| Compound | Space group | Method | Calculated minimum vertical band gap [eV] |
|---|---|---|---|
| trigonal AlGa7Te8 | P3m1 | rSCAN | 1.141 |